DFT results

Crystal & Space group & Case & Theory & Remark & Lowest plasmon energy ħω_p (highest-conductivity or averaged polarization) [eV] \\
\hline
palladium monogermanide & Pm-3m, No. 221 & - & r²SCAN, for the best-conducting or the mean polarisation & - & 2.87 \\
rock-salt mercuric telluride & Fm-3m, No. 225 & - & r²SCAN+rVV10, for the best-conducting or the mean polarisation & - & 1.37 \\
K$_3$Tl$_5$Cu$_{12}$Te$_{16}$ & P4/mmm, No. 123 & wavelength: 555, thickness: 200 & PBEsol, for the best-conducting or the mean polarisation & - & 1.72 \\
BaPtP & P-6m2 & - & r²SCAN, for the best-conducting or the mean polarisation & above a zero of ε1 at 1.02 eV that is too damped to count & 12.19 \\